Simulation summary

Crystal & Case & Method & Remark & Total electron-impact ionization cross section at 70 eV [Å²] & Total electron-impact ionization cross section at 100 eV [Å²] & Total electron-impact ionization cross section at 200 eV [Å²] & Total electron-impact ionization cross section at 500 eV [Å²] & Total electron-impact ionization cross section at 1000 eV [Å²] \\
\hline
gaseous BaI2 & name: barium diiodide & binary-encounter-Bethe (BEB) theory on G0W0 levels//ωB97X-D3(BJ) & not checked against measurements; too low, as an outer core shell is left out & 16.6 & 14.6 & 10.1 & 5.38 & 3.12 \\
gaseous SbEt3 & name: triethylantimony & binary-encounter-Bethe (BEB) theory on G0W0 levels//ωB97X-D3(BJ) & not checked against measurements & 23.8 & 22.6 & 17.3 & 9.88 & 5.92 \\
gaseous SnBr2I & name: dibromoiodotin & binary-encounter-Bethe (BEB) theory on G0W0 levels//ωB97X-D3(BJ) & not checked against measurements & 17.9 & 16.4 & 11.9 & 6.49 & 3.81 \\
gaseous MgCp(SH) & name: (cyclopentadienyl)(sulfanyl)magnesium & binary-encounter-Bethe (BEB) theory on G0W0 levels//ωB97X-D3(BJ) & not checked against measurements & 18.9 & 17.8 & 13.6 & 7.74 & 4.63 \\
gaseous ZnEt(NH2) & name: amido(ethyl)zinc & binary-encounter-Bethe (BEB) theory on G0W0 levels//ωB97X-D3(BJ) & not checked against measurements & 11.9 & 11.8 & 9.90 & 6.25 & 3.95 \\
gaseous Ru(CO)4(N2) & name: tetracarbonyl(dinitrogen)ruthenium & binary-encounter-Bethe (BEB) theory on G0W0 levels//ωB97X-D3(BJ) & not checked against measurements & 20.2 & 20.5 & 17.4 & 10.8 & 6.69 \\
gaseous CoFCl(tmeda) & name: chlorofluoro(tetramethylethylenediamine)cobalt & binary-encounter-Bethe (BEB) theory on Hartree-Fock orbitals with an ωB97M-V threshold & not checked against measurements & 24.7 & 24.9 & 21.0 & 12.9 & 8.03 \\
gaseous Te(SiMe3)Cl & name: chloro(trimethylsilyl)tellurium & binary-encounter-Bethe (BEB) theory on G0W0 levels//ωB97X-D3(BJ) & not checked against measurements & 22.3 & 20.9 & 15.7 & 8.83 & 5.26 \\
gaseous PCl2(NiPr2) & name: dichloro(diisopropylamino)phosphine & binary-encounter-Bethe (BEB) theory on G0W0 levels//ωB97X-D3(BJ) & not checked against measurements & 30.0 & 28.9 & 22.5 & 13.0 & 7.81 \\
gaseous SnHI3 & name: hydridotriiodotin & binary-encounter-Bethe (BEB) theory on G0W0 levels//ωB97X-D3(BJ) & not checked against measurements & 20.3 & 18.4 & 13.1 & 7.09 & 4.15 \\
gaseous Sb(OH) & name: hydroxoantimony & binary-encounter-Bethe (BEB) theory on G0W0 levels//ωB97X-D3(BJ) & not checked against measurements & 6.85 & 6.46 & 4.95 & 2.84 & 1.70 \\
gaseous NiF(dmap) & name: (1-dimethylamino-2-propoxo)fluoronickel & binary-encounter-Bethe (BEB) theory on G0W0 levels//ωB97X-D3(BJ) & not checked against measurements & 21.2 & 21.7 & 18.7 & 11.9 & 7.43 \\
gaseous AsBr2 & name: arsenic dibromide & binary-encounter-Bethe (BEB) theory on G0W0 levels//ωB97X-D3(BJ) & not checked against measurements & 12.7 & 11.7 & 8.54 & 4.70 & 2.78 \\
gaseous GeH3(NHtBu) & name: (tert-butylamino)germane & binary-encounter-Bethe (BEB) theory on G0W0 levels//ωB97X-D3(BJ) & not checked against measurements & 18.9 & 18.2 & 14.2 & 8.16 & 4.91 \\
gaseous Mg(EtCp)F & name: (ethylcyclopentadienyl)fluoromagnesium & binary-encounter-Bethe (BEB) theory on G0W0 levels//ωB97X-D3(BJ) & not checked against measurements & 20.6 & 20.1 & 16.0 & 9.43 & 5.73 \\
gaseous MoCl2 & name: molybdenum dichloride & binary-encounter-Bethe (BEB) theory on G0W0 levels//ωB97X-D3(BJ) & not checked against measurements & 12.7 & 12.2 & 9.41 & 5.42 & 3.26 \\
gaseous SnMeF & name: fluoro(methyl)tin & binary-encounter-Bethe (BEB) theory on G0W0 levels//ωB97X-D3(BJ) & not checked against measurements & 8.43 & 8.17 & 6.49 & 3.83 & 2.33 \\
gaseous GeH2(OMe) & name: dihydrido(methoxo)germanium & binary-encounter-Bethe (BEB) theory on G0W0 levels//ωB97X-D3(BJ) & not checked against measurements & 9.20 & 8.88 & 6.96 & 4.05 & 2.45 \\
gaseous MoClBr3 & name: tribromochloromolybdenum & binary-encounter-Bethe (BEB) theory on G0W0 levels//ωB97X-D3(BJ) & not checked against measurements & 21.0 & 19.8 & 15.0 & 8.52 & 5.09 \\
gaseous TiF2(NMe2)2 & name: bis(dimethylamido)difluorotitanium & binary-encounter-Bethe (BEB) theory on G0W0 levels//ωB97X-D3(BJ) & not checked against measurements & 22.2 & 22.2 & 18.4 & 11.2 & 6.89 \\
gaseous GaI & name: gallium monoiodide & binary-encounter-Bethe (BEB) theory on G0W0 levels//ωB97X-D3(BJ) & not checked against measurements & 9.32 & 8.54 & 6.39 & 3.75 & 2.32 \\
gaseous Te(NEt2)(OH) & name: (diethylamido)(hydroxo)tellurium & binary-encounter-Bethe (BEB) theory on Hartree-Fock orbitals with an ωB97M-V threshold & not checked against measurements & 19.1 & 18.5 & 14.6 & 8.56 & 5.18 \\
gaseous Al(NCO)2 & name: bis(isocyanato)aluminium & binary-encounter-Bethe (BEB) theory on G0W0 levels//ωB97X-D3(BJ) & not checked against measurements & 11.7 & 11.8 & 9.76 & 5.94 & 3.66 \\
gaseous ZnMe(SiH3) & name: methyl(silyl)zinc & binary-encounter-Bethe (BEB) theory on G0W0 levels//ωB97X-D3(BJ) & not checked against measurements & 11.1 & 10.7 & 8.60 & 5.29 & 3.32 \\
gaseous WOS2 & name: oxodisulfidotungsten & binary-encounter-Bethe (BEB) theory on G0W0 levels//ωB97X-D3(BJ) & not checked against measurements & 14.4 & 13.7 & 10.6 & 6.15 & 3.70 \\
gaseous In(NH2) & name: amidoindium & binary-encounter-Bethe (BEB) theory on G0W0 levels//ωB97X-D3(BJ) & not checked against measurements & 7.84 & 7.63 & 6.22 & 3.81 & 2.36 \\
gaseous GeHF & name: fluorogermylene & binary-encounter-Bethe (BEB) theory on G0W0 levels//ωB97X-D3(BJ) & not checked against measurements & 4.97 & 4.86 & 3.93 & 2.36 & 1.44 \\
gaseous SiCl3(iPr-amd) & name: trichloro(N,N'-diisopropylacetamidinato)silane & binary-encounter-Bethe (BEB) theory on Hartree-Fock orbitals with an ωB97M-V threshold & not checked against measurements & 34.7 & 33.9 & 26.9 & 15.7 & 9.50 \\
gaseous RuBr2(CO)2 & name: dibromodicarbonylruthenium & binary-encounter-Bethe (BEB) theory on G0W0 levels//ωB97X-D3(BJ) & not checked against measurements & 19.6 & 19.0 & 15.2 & 8.99 & 5.48 \\
gaseous SnMe3(SiH3) & name: trimethyl(silyl)tin & binary-encounter-Bethe (BEB) theory on G0W0 levels//ωB97X-D3(BJ) & not checked against measurements & 19.0 & 17.8 & 13.4 & 7.51 & 4.47 \\
gaseous Te(NH2)2 & name: diamidotellurium & binary-encounter-Bethe (BEB) theory on G0W0 levels//ωB97X-D3(BJ) & not checked against measurements & 11.2 & 10.6 & 8.11 & 4.63 & 2.77 \\
gaseous LaEtCl2 & name: dichloro(ethyl)lanthanum & binary-encounter-Bethe (BEB) theory on G0W0 levels//ωB97X-D3(BJ) & not checked against measurements & 19.2 & 18.2 & 13.9 & 7.94 & 4.75 \\